Simulation summary

formula & space group & method & remark & calculated band gap [eV] & experiment \\
\hline
CaPd2Sn2 & I4/mmm & DFT-LDA & - & 0.00 & - \\
tetragonal tungsten trioxide & P4/ncc & TPSSh & doubtful: the cell's symmetry or starting geometry may have kept it from a lower structure & 1.33 & WO3 (P21/c): band gap = 2.6 eV (bulk) \\